DFT results

With rMS-RPBEl, we obtain for Hg2ZnS3 (010) (Cmc21) (film 10.5 angstroms in thickness) an E_vac − E_VBM of 5.6 eV.
With HSE06 hybrid DFT, we obtain for a neutral tellurium-site vacancy (V_Te) (next to 2 Sn and 3 Y) in YAgSnTe3 (P21/m) (24-atom supercell, elemental reference states) (remark: doubtful: it includes the strain energy of another functional's geometry) a defect formation enthalpy ΔHf of 3.0 eV.
With MACE-MPA-0 (machine-learned potential), we obtain for a neutral silicon-site vacancy (V_Si) (next to 4 Ge) in SnGeSi (I-4m2) (30-atom supercell, elemental reference states) a defect formation enthalpy ΔHf of 1.3 eV.
With GGA-PBEsol, we obtain for CuIr3In8 (Pm-3m) a bulk modulus of 106 GPa.
Calculations on AlB2N2P (100) (I-4m2) (film 8.9 angstroms in thickness) with r2SCAN meta-GGA yield an E_surf of 1.4 J m-2.
With PET-MAD-S 1.6 (machine-learned potential), we obtain for Y3AuAl3Ge2 (P-62m) a cell volume per atom of 20 Å3/atom.
With r2SCAN meta-GGA, we obtain for lead incorporated on the vanadium sublattice (Pb_V) in paramontroseite VO2 (12.5% Pb-doped) a N(E) within ~0.4 eV of EF of 0.221 states/eV per atom, a DOS spin polarization near EF of 91.27 %, a net spin magnetisation per cell of 5 μ_B and a maximum spin magnetic moment on a single atom of 0.981 μ_B.
With PET-OMAD-S (machine-learned potential), we obtain for BaZnGe (11-20) (P63/mmc) (film 4.4 angstroms in thickness) an E_surf of 0.7 J m-2.
With rVV10, we obtain for Sn2GeS2Se4 (C2/m) an E_form of -0.3 eV atom⁻¹.
With r2SCAN meta-GGA, we obtain for the (100) surface of BaPd2Al5 (Immm) (10.4 Å film) an average nearest-neighbour interatomic distance of 2.623 Å, a geometric slab thickness excluding atomic radii of 8.854 Å and a minimum interatomic distance of 2.383 Å.
With r2SCAN+rVV10, we obtain for a two-dimensional structure of InGe6Te8 (R-3) (1-layer) a N(E) within ~0.2 eV of EF of 0.782 states/eV per atom.
Calculations on YCuSb2 (100) (P4/nmm) (film 8.5 angstroms in thickness) with MACE-MPA-0 (machine-learned potential) yield an E_surf of 0.7 J m-2.